Computed values

r2SCAN gives tetragonal ZnLaSbO (P4/nmm, no. 129) an average volume per atom of 21.4 Å³/atom.